Computed values

| Compound | Space group | System | Theory | Remark | Result |
|---|---|---|---|---|---|
| ZrO₂ in the polar orthorhombic Pca2_1 structure with Y replacing 6.25% and Sc replacing 6.25% of the cations, charge-balanced by vacancies on 3.12% of the O sites | - | cell and ions relaxed to zero stress, single Zr₂₈Y₂Sc₂O₆₂ SQS cell | PBEsol | not checked against measurements; a more distorted form of the stress-free polar phase is lower | calculated band gap (counting any defect levels) 3.56 eV |
| ZnGaInO₄ | No. 10 | point defect Mn_Ga, Ga and Zn ordered in rows, charge +2, spin 1, about Cs symmetry, nucleus: Mn with 5 O at 1.67 to 2.09 Å, part of the defect and with the most spin | HSE06 | - | net spin on the atom (in its Voronoi cell) 2.049 electrons; net s spin on the atom (in its PAW sphere) 0.012 electrons; net p spin on the atom (in its PAW sphere) 0.005 electrons; net d spin on the atom (in its PAW sphere) 2.017 electrons |
| gas-phase dissociative ionization e⁻ + SiH2(NMe2)2 → SiH(NMe2)2 + H⁺ + 2 e⁻ | - | - | PBE0-D3(BJ)//ωB97X-D3(BJ) | not checked against measurements | thermochemical threshold energy at 0 K 17.34 eV |
| SiGe (F-43m) with B on 3.12% of the Ge sites (7.3×10²⁰ cm⁻³) | - | ordered alloy, periodic array of neutral dopants, at the undoped r2SCAN lattice, no spin-orbit coupling | TASK on r2SCAN geometries | not checked against measurements | Fermi level below the valence band edge (undoped host with as many holes in jellium) 0.329 eV |
| substitutional N at the O site in amorphous Ga₂O₃ | - | in place of an O atom that had three Ga nearest neighbors at 1.83, 1.91 and 1.92 Å | HISS | a learned potential made the glass; not checked against measurements, and a related check on crystals missed; one site in one model | transition level below conduction band (+1/-1) 2.32 eV; transition level above valence band (+1/-1) 2.16 eV |
| zincblende AlP | - | point defect Zn_Al, in the q = -1 charge state | PBEsol (partly with r2SCAN force constants) + T-matrix | not checked against measurements; the defect's scattering is probably a little low; a weak resonance can come from the cell's size | resonant phonon-scattering frequency 2.7 THz |
| free pair of neutral beryllium and tantalum atoms | - | most stable electronic state found, E = 0 for the dissociated atoms | scalar-relativistic ωB97M-V | not checked against measurements; lacks spin-orbit coupling, which matters here | interaction energy (0.7 Å apart) 157.9 eV; interaction energy (0.8 Å apart) 96.16 eV; interaction energy (0.9 Å apart) 58.98 eV; interaction energy (1 Å apart) 36.52 eV; interaction energy (1.1 Å apart) 23.07 eV; interaction energy (1.2 Å apart) 15.06 eV |
| amorphous SiO₂ with 4.1 OH/nm² | - | reaction [C6H4N3]* + RuO4 → [C6H4N3]O2RuO2* at a full inhibitor layer of benzotriazole (bound by benzotriazole + OH* → C6H4N3* + H2O; 2.1 per nm²), less one molecule per cell,, surface cell area 1.45 nm² | optB88-vdW//r2SCAN+rVV10 | not checked against measurements; a higher saddle may lie on the way; an unconfirmed saddle; one patch of a glass that a learned potential made; the reference layer relaxed to a lower form; the slab has a lower form | transition-state energy (relative to the separated reactants) 0.20 eV; activation barrier (from the adsorbed state) 0.77 eV |
| HfCl⁺ formation from gas-phase HfCl₂ (e⁻ + HfCl₂ → HfCl⁺ + Cl + 2e⁻) | - | - | B2GP-PLYP-D3(BJ)//ωB97X-D3(BJ) | not checked against measurements; spin-contaminated | thermochemical threshold energy at 0 K 12.21 eV |
| interstitial H in amorphous In-Ga-Zn oxide (In:Ga:Zn = 2:2:1) | - | 168-atom sample no. 5, Fermi level at the conduction band minimum, against ½H2 | DD-PBE0 | a learned potential made the glass; not checked against measurements | formation energy at the most stable site (charge +1) -0.91 eV; formation energy at the most stable site (charge -1, counting only the hydride at -1) 0.02 eV |
| CCl₂CCl⁺ formation from gas-phase C₂Cl₄ (e⁻ + C₂Cl₄ → CCl₂CCl⁺ + Cl + 2e⁻) | - | parent molecule: tetrachloroethylene | PBE0-D3(BJ)//ωB97X-D3(BJ) | - | thermochemical threshold energy at 0 K 12.55 eV |
| gas-phase reaction SiCl(CH₃)₃ + HCOOH → Si(CH₃)₃(OCHO) + HCl | - | - | ωB97M-V//ωB97X-D3(BJ) | - | Eckart tunneling factor at the highest transition state (100 °C) 1; Eckart tunneling factor at the highest transition state (200 °C) 1; Eckart tunneling factor at the highest transition state (300 °C) 1; Eckart tunneling factor at the highest transition state (400 °C) 1 |
| bare C54-TiSi2(001) | - | B atom (bonded to 4 H and B) of intact adsorbed B2H6, coverage 0.64 per nm² | r2SCAN on r2SCAN+rVV10 geometries | the thin slab distorts; the surface is metastable, as it has a lower form; at best metastable, as a reacted form is lower; a charge-transfer final state, so the main line may lie higher | Bader charge of B (with the core hole, counting its charge) -0.28 e; adsorbate's gain of Bader electrons with the core hole (which overstates the charge transfer) 0.96 |
| gas-phase dissociation ZnEt(OH)⁻ → ZnEt + OH⁻ | - | - | ωB97M-V//ωB97X-D3(BJ) | not checked against measurements; the ion is at best metastable | dissociation energy at 0 K 2.38 eV |
| MgO | - | nearest-neighbor Vac_O–N_O pair, lowest-energy configuration for each charge state | DD-r2SCAN | not checked against measurements | relaxation volume (charge -1, Fermi level at the valence band top) 6.9 Å³; relaxation volume (charge -1, Fermi level at the conduction band bottom) -3.5 Å³; slope of the formation energy with tensile biaxial strain in the (001) plane (charge -1, Fermi level at the valence band top, minimum over orientations) -112 meV/%; slope of the formation energy with tensile biaxial strain in the (001) plane (charge -1, Fermi level at the valence band top, maximum over orientations) -102 meV/%; slope of the formation energy with tensile strain under uniaxial stress along [110] (charge -1, Fermi level at the valence band top, minimum over orientations) -52 meV/%; slope of the formation energy with tensile strain under uniaxial stress along [110] (charge -1, Fermi level at the valence band top, maximum over orientations) -44 meV/% |
| Cu | Fm-3m | B-N pair (interstitial B and interstitial N), 108-site supercell | PBEsol on rescaled r2SCAN geometries | not checked against measurements; the lone B has another site of nearly the same energy | binding energy (of the most stable configuration found, positive if they attract) 0.271 eV |